r2SCAN on r2SCAN+rVV10 geometries run on F-doped 2H-WS2 (P63/mmc, 6.25% of S sites substituted, 2.3×10²¹ cm⁻³), bulk layered material, dopants in the neutral charge state, periodically repeated, pristine-host r2SCAN+rVV10 cell, Cs (m) point symmetry at the dopant site, without SOC (remark: not checked against measurements; another form is close in energy, and other methods may prefer it) finished: shift on doping of the fourth-lowest level into which the conduction band edge splits (majority spin) = 0.259 eV, spectral weight of the fourth-lowest level into which the conduction band edge splits (majority spin) = 20 %